We ran optB88-vdW//r²SCAN+rVV10 on the reaction C2H5O* + H2 → C2H6O + H* at a full inhibitor layer of iodoethane (bound by EtI + H* → C2H5* + HI; 4.5 per nm²) on amorphous Al$_{2}$O$_{3}$ with 7.2 OH/nm² (in-plane cell area 1.11 nm²) (remark: r2SCAN+rVV10 missed its lab check on layers' densities and losses; a lower path may exist; one patch of a glass that a learned potential made; the slab has a lower form) and found that its E$_{a}$ from the adsorbed state is 1.76 eV and its E$_{TS}$ relative to the separated reactants is 1.59 eV.
We ran r²SCAN+rVV10//rev-vdW-DF2 on Si$_{2}$H$_{6}$(ads) → SiH$_{3}$SiH$_{2}$(ads) + H(ads) on HfSi(210) (Si termination, b < c < a setting) (remark: the same calculation in rev-vdW-DF2 missed its lab check) and found that its transition-state energy relative to the adsorbed reactant is 0.28 eV and its E$_{a}$,app (from the gas-phase reactant) is -1.50 eV.